First-principles data

crystal & space group & system & method & remark & result \\
\hline
4H-SiC & - & pair made of a fluorine substitutional on carbon and a vanadium substitutional on silicon, 4H polytype, charge 0, spin 1, on the hexagonal site of Si and the quasi-cubic site of C, about Cs symmetry, nucleus: Si with 4 C at 1.87 to 1.90 Å, 3.16 Å from the atom with the most spin, mean of 2 alike & r²SCAN on HSE06 geometries & the isotropic part lacks core polarization & isotropic ²⁹Si hyperfine coupling a -10.5 MHz; axial ²⁹Si hyperfine coupling b (A∥ = a + 2b) -0.64 MHz \\
unsupported 10-cation-layer (111) slab cleaved from ferroelectric o-ZrO$_2$ (Pca21) & - & polar c axis, OH⁻ groups added to the positive face and H⁺ ions to the negative face, 1 of each per 46 Å² surface cell & r²SCAN+rVV10 & not checked against measurements; the bare film is only metastable & energy change from the bare film (per pair of charges put on the faces, taking up H2O, negative if favorable) -3.288 eV \\
W2N (fcc metal with ordered N in half of its octahedral holes)(001) / hcp Ru(0001) junction & - & written bottom/top, 5:15 surface unit cells matched, mismatch strain up to 1.8%, each crystal twisted by 4° from the previous one (close-packed rows) & r2SCAN & an idealized interface & interlayer spacing (between the lower W2N and the upper Ru) 2.32 Å; shortest N-Ru distance (between the lower W2N and the upper Ru) 2.20 Å; shortest W-Ru distance (between the lower W2N and the upper Ru) 2.47 Å \\
zinc-blende GaP & - & chromium substitutional on gallium (CrGa), ground-state configuration in each charge state & HSE06 & not checked against measurements & relaxation volume (charge +1, Fermi level at the valence band top) 0.3 Å³; relaxation volume (charge +1, Fermi level at the conduction band bottom) -2.9 Å³; slope of the formation energy with tensile biaxial strain in the (001) plane (charge +1, Fermi level at the valence band top) -2 meV/%; slope of the formation energy with tensile strain under uniaxial stress along [110] (charge +1, Fermi level at the valence band top) -1 meV/% \\
Ni(Me-amd) adsorbed on Si-terminated NiSi2(111) precovered with 15.6 Ni per nm² & - & 1.15 nm² cell, Me-amd: N,N'-dimethylacetamidinate & RPBE//rev-vdW-DF2 & the same calculation in rev-vdW-DF2 missed its lab check on clean surfaces & formation energy (against Ni(s), CH4(g), NH3(g) and H2(g)) 5.21 eV; change in adsorption energy from the clean surface (positive if weaker) 1.20 eV \\
hydroxylated α-Al$_2$O$_3$(0001) (15.3 bridging OH/nm²) & - & N atom (in a molecule with no bond to the surface; bonded to H, N and C; donating an H bond to O) of intact adsorbed benzotriazole, 0.73 nm⁻² coverage & r²SCAN ΔSCF on r²SCAN+rVV10 geometries & its lab check passed, but had no case like this & core-level N 1s binding energy (from the vacuum level of the adsorbate-free surface, calibrated to one measured line) 405.15 eV \\
reactant complex of the gas-phase ligand exchange Cu(acac)2 + BCl3 → Cu(acac)Cl + BCl2OC(CH3)(CHC(CH3)(O)) & - & doublet; acac: acetylacetonate & ωB97X-D3(BJ) & - & B-O distance (bond that the reaction forms) 1.52 Å; B-O Mayer bond order (bond that the reaction forms) 0.69 \\
reaction of H$_2$O$_2$ with Ge(SiH$_3$)$_3$–OH (model compound for SiGe) in water that cleaves the Ge–O linkage but not the reagent's O–O bond & - & with 3 extra water molecules treated explicitly, 1 mol L⁻¹ etchant, direct pathway involving no adduct & ωB97M-V/C-PCM//B3LYP-D4 & this method missed its lab check & Gibbs energy barrier at 25 °C (largest rise from the reactants or any minimum reached first) 107.3 kJ/mol; log10 of the Eyring rate per bond in s⁻¹ (25 °C, 1 mol/L of etchant) -6.0 \\
CCC* dissociation into C2* and C* on Ni(111) & - & - & r²SCAN+rVV10//rev-vdW-DF2 & not checked against measurements & reaction energy (each species adsorbed separately) 0.24 eV \\
GaSb & F-43m & F_i at the Sb-terminated core of the 30° Shockley partial, Burgers vector 1/6⟨112⟩, line along ⟨110⟩, glide plane (111), core structure: glide set, with its core atoms paired along the line, one defect per 17.3 Å of line & r2SCAN & this method missed its lab check in Si; includes the potential of a charged line, which depends on the cell & binding energy to the dislocation (positive if they attract, charge -1) 0.81 eV \\
β-phase Si$_3$N$_4$ (0001) surface functionalized with NH$_2$ at 6.0 groups/nm² and NH at 6.0 groups/nm² & - & etch step (*N)2(*NH)ZrF + HF(g) + H2O(g) → (*N)2ZrF2···*NH2 + H2O(g) (HF adding across the Zr-N back bond (to *NH), with H2O as the proton's relay; Zr in place of the reacting Si atom; the site also has a dative bond to *NH), computational cell spanning 1.50 nm² in the surface plane & RPBE//r²SCAN+rVV10 & r2SCAN+rVV10 missed its lab check on barriers; a proton is already shared or passed in the adsorbed state & activation barrier (from the adsorbed state) 0.87 eV \\
a-SiO$_2$ (4.1 OH/nm²) & - & reaction O-H* + SiMe2Cl2 → O-SiMe2Cl* + HCl (first ligand exchange), calculated in a cell of 1.45 square nanometers & transition-state theory on HSE06-D3(BJ)//r²SCAN+rVV10 with a CCSD(T) cluster correction & r2SCAN+rVV10 missed its lab check on barriers; one patch of a glass that a learned potential made & log10 of the rate constant of crossing the barrier in s⁻¹ (from the adsorbed state, 300 °C) -1.3; log10 of the rate constant of crossing the barrier in s⁻¹ (from the adsorbed state, 400 °C) 0.6 \\
amorphous oxide with a metal composition of In:Ga:Zn = 3:2:1 & - & Zn atom (bonded to 4 O; 2.96 Å from the defect) at interstitial H (charge -1; as H on metal; nearest metals In at 1.8 Å, Ga at 2.4 Å, Ga at 2.9 Å, In at 2.9 Å and Zn at 3.0 Å) & LAK on r²SCAN geometries & such values missed their lab check; a learned potential made the glass; usually not the lowest form at this charge & quadrupole coupling C_Q of ⁶⁷Zn 23.3 MHz \\
TiN & Fm-3m & cleavage through a sheet of interstitial C in the (100) plane, 2.79 C per nm² or 1 per 4 primitive cells of the plane, neutral cell, cut between atomic planes 2.12 Å apart, with Ti and N outermost on both sides & r²SCAN+rVV10 on r²SCAN geometries & not checked against measurements; on the face the guest exchanges with a host atom & change in the relaxed work of separation per C atom (its segregation energy from the crystal to the new surface, negative if it embrittles) -3.86 eV; relative change in the relaxed work of separation (from the pure crystal's) -48.2 %; relaxed work of separation (both faces together) 1.852 J/m² \\
fivefold-coordinated site on the α-AlF$_3$ (01-12) surface & - & ligand transfer F* + Al(C2H5)3 → C2H5* + AlF(C2H5)2, which hands C2H5 to a top Al atom (originally bonded to 5 F), simulation cell with a 1.92 nm² cross-section parallel to the surface & ωB97M-V//r²SCAN+rVV10 & not checked against measurements; the product has a lower form & reaction energy (from the most strongly bound state found to the separated products) 3.43 eV \\
wurtzite AlN & - & pair made of a beryllium substitutional on aluminum and a titanium substitutional on aluminum (BeAl–TiAl), charge -1, spin 1/2, about Cs symmetry, nucleus: Al with 4 N at 1.85 to 1.90 Å, 3.22 Å from the atom with the most spin, mean of 2 alike & PBEsol on HSE06 geometries & the sign means little, as η is near 1 & quadrupole coupling eQVzz/h of ²⁷Al -2.20 MHz \\
an O vacancy with added N near the interface of amorphous Al2O3 on amorphous InGaZnO4 & - & 1.4 Å into the amorphous Al2O3 from interface 2 & HSE06 & one site in one model; shallow levels aren't counted; the passivant doesn't stay bonded at the defect; includes a wider rearrangement of the stack; a more oxidized form may be more stable; a charge that is stable in HSE06 wasn't tried in r2SCAN & stable charge with the Fermi level at the VBM of amorphous InGaZnO4 5 e \\
ordered Hf$_{0.5}$Zr$_{0.5}$O$_2$ & Pc & pair made of a nitrogen substitutional on oxygen and an yttrium substitutional on zirconium (NO–YZr), polar orthorhombic phase, Hf and Zr in alternate (001) planes, charge +2, on the O site with 2 Hf at 2.04 to 2.13 Å and 1 Zr at 2.17 Å, atom: N with 2 O at 1.47 to 1.48 Å and 2 Hf at 2.11 to 2.27 Å, part of the defect & r²SCAN ΔSCF & such values missed their lab check & core-level N 1s binding-energy shift (relative to N on O's site at charge -1) 6.21 eV; initial-state part of the N 1s shift (relative to N on O's site at charge -1) 5.55 eV; final-state (screening) part of the N 1s shift (relative to N on O's site at charge -1) 0.66 eV \\
transition state for the gas-phase ligand-exchange reaction RuOF$_4$ + SiH$_2$Cl$_2$ → RuH(O)F$_3$ + SiHCl$_2$F & - & reaction path with spin multiplicity 1 & ωB97X-D3(BJ) & - & magnitude of the imaginary frequency 173 cm-1; Ru-Si distance (additional bond between the two reactants) 2.97 Å; Ru-Si Mayer bond order (additional bond between the two reactants) 0.19; total Hirshfeld charge on the first reactant's atoms 0.01 e \\
a-InGaZnO$_4$ (6.9 OH/nm²) & - & C atom (bonded to 3 H and Pt; one of 3 alike) of intact adsorbed Pt(MeCp)Me3, 0.86 nm⁻² coverage & HSE06 ΔSCF on r²SCAN+rVV10 geometries & its lab check passed, but had no case like this; one small patch, and a learned potential made the glass; the surface is metastable, as it has a lower form; partly dissociated, with a bond stretched by over 18%; a bond of the surface opens & core-level C 1s binding energy (from the vacuum level of the adsorbate-free surface, calibrated to one measured line) 288.93 eV \\
wurtzite GaN & - & pair made of a manganese substitutional on gallium and a native nitrogen interstitial (Mn$_\text{Ga}$–N$_\text{i}$), charge -1, spin 2, about Cs symmetry, nucleus: Ga with 4 N at 1.91 to 1.97 Å, 3.26 Å from the atom with the most spin & DD-PBE0 on HSE06 geometries & - & quadrupole coupling eQVzz/h of ⁶⁹Ga -14.6 MHz; net spin on the atom (in its Voronoi cell) 0.007 electrons \\
amorphous oxide with a metal composition of In:Ga:Zn = 2:1:3 & - & O atom (neighbours Zn at 1.88 Å (which has 4 O), Zn at 1.91 Å (4 O), Zn at 1.93 Å (4 O); 2.98 Å from the defect) at an O vacancy (charge 0; the missing O was bonded to 2 In, 1 Ga and 1 Zn; nearest metals In at 2.3 Å, In at 2.4 Å, Zn at 2.5 Å, Ga at 3.0 Å and Zn at 3.2 Å), broadening of 1 eV, energy axis shifted so the ZnO peak matches experiment & LAK with a full core hole on r²SCAN geometries & such values missed their lab check; a learned potential made the glass & onset of the O K-edge absorption (where the cross-section reaches 0.25 Mb) 531.52 eV; centroid of the O K-edge absorption (over 528 to 548 eV) 538.42 eV; peak energy of the O K-edge absorption (1st of 2 peaks) 534.5 eV; peak energy of the O K-edge absorption (2nd of 2 peaks) 542.9 eV \\
amorphous Ga-Zn mixed oxide with a molar Ga-to-Zn ratio of 1:1 & - & Ga atom (bonded to 4 O; 3.65 Å from the defect) at an O vacancy holding one H (charge +1; as H on metal; the missing O was bonded to 2 Ga and 1 Zn; nearest metals Ga at 1.8 Å, Zn at 2.1 Å, Ga at 2.8 Å, Zn at 2.9 Å and Ga at 3.2 Å) & LAK on r²SCAN geometries & such values missed their lab check; a learned potential made the glass & quadrupole coupling C_Q of ⁷¹Ga 12.2 MHz \\
oxygen interstitial near the heterointerface of an amorphous HfO$_2$ film on amorphous In$_2$O$_3$ & - & d = 3.0 Å from interface 2 into a-HfO$_2$, first shell: 3 Hf / 1 O (charge 0), 3 Hf (charge -2) & TASK & one site in one model; the same calculation in HSE06 missed its lab check & transition level above valence band of amorphous In2O3 (0/-2) 1.11 eV \\